DFT results

With r²SCAN, we obtain for Ni2Co7 [Immm] (+2% biaxial strain in the (100) plane, other dimensions held) a DOS near EF (about ±0.2 eV) of 0.828 states/eV per atom, a spin polarization near the Fermi level of -67.40 %, a largest local magnetic moment (spin contribution) of 2.013 Bohr magnetons, an E(ε) − E(0) of 13.10 meV/atom and a mean in-plane stress σ∥ (positive = tensile) of 9.228 GPa.